Simulation summary

Compound  Symmetry  System  Functional  Result
InAl3As3P  Amm2  -  DFT (PBEsol)  electron effective mass m* 0.32 m0
ZrAu4  I4/m  -  DFT (PBEsol)  lowest zone-center optical phonon frequency (negative if imaginary) 80.01 cm^-1
Cu2CdSnS4  Ama2  -  r2SCAN meta-GGA  formation enthalpy -0.44 eV per atom
MgNi2Sb  Fm-3m  -  r2SCAN meta-GGA  elastic stiffness constant C44 75.77 GPa; VRH Poisson's ratio 0.337; longitudinal sound velocity vl (polycrystalline) 5.000 km/s; transverse acoustic velocity vT in polycrystalline form 2.477 km/s; θD from the mean sound velocity 341.4 K
W5MoNb  Cm  -  r2SCAN meta-GGA  unit cell dimension a 7.808 Å; b-axis lattice constant 4.506 Å; c lattice constant 6.939 Å; mass density 16.26 g/cm³; mean nearest-neighbour distance 2.735 Å; conventional unit-cell parameter β 112.1 degrees
SnHgSTe  R3m  -  SevenNet-l3i5 (machine-learned potential)  average volume per atom 27.1 A^3/atom
NbIr2Al5  I4/mmm  on the lattice of NbNi2Al5  MACE-MPA-0 (machine-learned potential)  elastic stiffness constant C44 122.0 GPa; VRH Poisson's ratio 0.294; longitudinal sound velocity vl (polycrystalline) 6.595 km/s; transverse acoustic velocity vT in polycrystalline form 3.560 km/s; θD from the mean sound velocity 492.8 K
Ti3Ni2Zn  P4/mmm  +1.5% shear strain between [001] and [110]  r2SCAN meta-GGA  computed band-gap energy 0.00 eV